TASK on r2SCAN geometries run on 4H-SiC (P63mc) with V on 6.25% of the Si sites (3.0×10²¹ cm⁻³), periodic array of neutral dopants, site beside 4 C (quasi-cubic), at the undoped r2SCAN lattice, no spin-orbit coupling (remark: not checked against measurements) finished: energy change from undoped to doped crystal for the lowest majority-spin sublevel of the conduction band minimum = -0.272 eV, majority-spin spectral weight of the lowest CBM sublevel = 18 %, dopant-induced energy shift of the second-lowest level arising from conduction-band-edge splitting in the majority-spin channel = -0.213 eV, spectral weight of the second-lowest level into which the conduction band edge splits, majority spin = 30 %, doping shift of the third-lowest level of the split conduction-band edge in the majority-spin channel = 0.102 eV, majority-spin spectral weight of the third-lowest split conduction-band-edge level = 29 %
TASK on r2SCAN geometries run on Ge-doped cubic SrTiO₃ (Pm-3m) with 12.5% of the Ti sites substituted (2.1×10²¹ cm⁻³), periodically doped with neutral impurities, r2SCAN cell parameters from before doping, excluding SOC (remark: not checked against measurements) finished: energy shift on doping of the lowest component of the split conduction band minimum = -27.580 eV, unfolding weight of the lowest-energy CBM sublevel = 8 %, ΔE_C on doping, 2nd-lowest sublevel of the split edge = 0.040 eV, Bloch spectral weight of the next-to-lowest level of the split CB edge = 64 %, shift of the third-lowest component of the split CBM relative to the undoped CBM = 0.426 eV, spectral weight of level 3 (third-lowest in energy) of the split conduction band edge = 25 %